| crystal | symmetry | system | theory | result |
|---|---|---|---|---|
| iron oxide (Fe2O3) | - | (100) slab, about 10 Å thick, with cobalt in place of the outermost iron | PBEsol | mean distance to the nearest neighbour 1.848 Å; height between the outermost atoms 8.975 Å; distance from a replaced site to the nearest atom of the rest of the film 1.819 Å |
| V5Se4 | I4/m | (110) surface, 19.5 Å film | r2SCAN | mean distance to the nearest neighbour 2.483 Å; distance between the film's outermost nuclei 17.66 Å; shortest distance between two atoms 2.448 Å |